First-principles data

formula  symmetry  system  method  calculated E_gap (HOMO-LUMO) [eV]
orthorhombic Ga2InPSb2  No. 44  -  PBE+D3(BJ)  0.015
tetragonal ordered Si0.5Ge0.5  No. 119  neutral vacant Si site (Va(Si)) (next to 4 Si), biaxially strained by -0.8% in the (001) plane, cell of 30 atoms  PBE  0.000